Within DFT-PBEsol, In substituting for Si in orthorhombic ZnSiN₂ in Pna2₁ (1/8 substitution) is found to have a substitution energy of 5.88 eV. Within PBEsol+DMFT, Li substituting for Zn in SrNiCuZn in R3m (1/8 substitution) is found to have a largest lasting moment of a d shell in the paramagnet of 0.062 μB and a largest instantaneous moment of a d shell of 0.885 μB. A two-dimensional (2D) nanosheet of Ta₂W₂MoS₁₀ in Cm (2 layers thick) was studied in HISS (remark: doubtful), where its electron affinity equals 5.78 eV. Within DFT-r2SCAN, Al substituting for Co in Sc4IrCo2 in R-3m (1 in 8) is found to have a density of states within about 0.4 eV of the Fermi level of 0.569 states/eV per atom. Within DFT-r2SCAN, a neutral Al vacancy in Hf3Au2CuAl3 in P31m (27-atom cell) is found to have a density of states within about 0.4 eV of the Fermi level of 0.411 states/eV per atom. Within DFT-r2SCAN, WTi₂IrO₈ in Cmm2 is found to have a formation energy of -2.44 eV/atom. Within HISS, ilmenite-type NiTiO₃(112̄0) surface (7.5 Å thin film) (remark: not the ground state; doubtful: it includes the strain energy of another functional's geometry) is found to have a surface energy of 1.55 J/m2. As substituting for Se in Cu₂PdGeSe₄ in I4̄2m (1/16 substitution) was studied in DFT-PBEsol, where its substitution energy equals 0.50 eV.